Q: What does r2SCAN give for HfMn2Al5 in I4/mmm, No. 139?
A: The magnetization M is 0.70 μ_B/atom.

Task: estimate the r²SCAN+rVV10 result for K2TaSe2 in P63/mmc.
Answer: magnetization M 0.00 μ_B/atom